Compound & Space group & Case & Theory & Remark & Result \\
\hline
(001)-oriented rock-salt manganese monoxide surface & Fm$\bar{3}$m, #225 & film 13.0 angstroms in thickness & DFT-PBEsol & not the ground state & vacuum work function 3.09 eV \\
(100)-oriented titanium orthosilicate surface & Cmmm, #65 & film 6.3 angstroms in thickness & DFT-PBEsol & - & calculated minimum direct band gap 3.279 eV \\
Fe$_8$Mo$_2$TiW & P3m1, #156 & - & DFT (LDA) & - & N(E) within ~0.4 eV of E$_F$ 1.387 states/eV per atom; ΔE$_{mix}$ vs. P3m1 TiMo$_3$Fe$_8$ and P3m1 TiW$_3$Fe$_8$ -0.959 meV per atom \\
CdO$_6$Sn$_2$Zn & R3, #146 & - & SevenNet-0 (machine-learned potential) & - & shear sound speed (polycrystalline) 2.259 km/s; Debye temperature from elastic constants 325.3 K \\